First-principles data

Crystal & Space group & Method & Magnetic moment [μ_B/atom] \\
\hline
Li3P2 & R-3m & PBEsol & 0.00 \\
Li2(BF4)F & I41/amd & r²SCAN & 0.00 \\